Simulation summary

[PBEsol] monoclinic NbTi3O8 [P2/m], neutral oxygen-site vacancy (VO) (site 2 of 4), supercell of 24 atoms (remark: doubtful): average DOS within approximately ±0.4 eV of the Fermi level = 0.389 states/eV per atom
[PBE] VCrO2Br2, sheet (remark: doubtful): average DOS within approximately ±0.4 eV of the Fermi level = 0.481 states/eV per atom, spin polarisation near the Fermi level = 99.97 %, ΔE_mix vs. isostructural 2D VOBr and 2D CrOBr = 6.057 meV atom⁻¹
[LDA] hexagonal magnesium diboride, boron-site oxygen (OB), 1 of 16 replaced: average DOS within approximately ±0.4 eV of the Fermi level = 0.211 states/eV per atom
[PBE] Fe [I4/mmm], neutral Fe vacancy, under -1% of biaxial strain in the (001) plane, 32-atom cell: average DOS within approximately ±0.4 eV of the Fermi level = 1.253 states/eV per atom, spin polarisation near the Fermi level = -0.37 %, net spin magnetization integrated over the cell = 2.335 μ_B, largest on-site spin moment = 2.035 μ_B
[LDA] PdSe2 [Pa-3], As substituting for Se, 6.25% As: average DOS within approximately ±0.4 eV of the Fermi level = 0.545 states/eV per atom
[LDA] Si3GeSn2 [P3m1], neutral Si-on-Sn antisite (next to 3 Ge and 1 Si), 24-atom cell: average DOS within approximately ±0.4 eV of the Fermi level = 0.064 states/eV per atom
[PBEsol] germanium-I, indium at a substitutional site (InGe), 1 of 32 replaced: average DOS within approximately ±0.4 eV of the Fermi level = 0.111 states/eV per atom
[r²SCAN] B11 ZrAg, silver-site indium (InAg), 1 of 16 replaced: average DOS within approximately ±0.4 eV of the Fermi level = 0.508 states/eV per atom